Computed values

Task: estimate the r2SCAN meta-GGA result for the (110) orthorhombic VNiGe surface [Pnma] (d_slab = 4.6 Å).
Answer: work function 4.63 eV

Q: What does DFT (PBEsol) give for the (10-10) rhombohedral BaAu2Sn surface [R-3m] (d_slab = 8.2 Å)?
A: The surface energy is 0.66 J/m².